{"formula": "gaseous Fe(chd)(CO)3", "case": "name: tricarbonyl(1,3-cyclohexadiene)iron", "xc": "ωB97M-V//ωB97X-D3(BJ)", "iron 3d content of the orbital vacated by vertical electron removal [%]": 54, "carbon 2p content of the orbital vacated by vertical electron removal [%]": 31, "oxygen 2p content of the orbital vacated by vertical electron removal [%]": 7, "rms radius of the orbital vacated by ionization without geometry relaxation [Å]": 1.6}